Calculated properties

With optB88-vdW//rev-vdW-DF2, we obtain for H2 on Cp-precovered Ru(0001) (2.5 Cp/nm²) (slab cell with a surface area of 1.59 nm²) (remark: the same calculation in rev-vdW-DF2 missed its lab check on clean surfaces; an adsorbed state may be short-lived; it may split as it lands; the clean surface's cell may differ in width) a change in adsorption energy from the clean surface (positive if weaker) of 0.09 eV.
With optB88-vdW//rev-vdW-DF2, we obtain for MoCp(CO)2(NO) adsorbed on Mo(321) precovered with 1.8 (Cp) per nm² (slab cell with a surface area of 1.67 nm²) (remark: the same calculation in rev-vdW-DF2 missed its lab check on clean surfaces; an adsorbed state may be short-lived; it may split as it lands) a change in adsorption energy from the clean surface (positive if weaker) of 0.67 eV.